Computed values

* rhombohedral CdHgSeTe [R3m], neutral Hg_Cd, vs. pure elements, 28 atoms/cell: r2SCAN+rVV10 (remark: doubtful: it includes the strain energy of another functional's geometry) defect formation energy 0.78 eV
* Al7SiP6As2 [Imm2], far pair: LAK (remark: doubtful: it includes the strain energy of another functional's geometry) energy change ΔE on forming the pair from isolated defects 0.007 eV